We ran v2-sregTM on a Bi substitutional on Se in 1T-VSe$_2$ (1/18 substitution) (remark: doubtful: the cells may differ in a second way, such as a distortion that only some of them made, so their differences needn't come from the stated change) and found that its density of states within about 0.4 eV of the Fermi level is 0.557 states/eV per atom, its spin polarisation near the Fermi level is 40.74 %, its net spin moment of the cell is 9.809 μB and its largest spin moment on one atom is 1.338 μB.
When BaFe$_2$Si$_2$(101) surface in I4/mmm, no. 139 (11.4-Å-thick slab) is calculated with DFT-HSE06, the calculated band gap is 0.00 eV.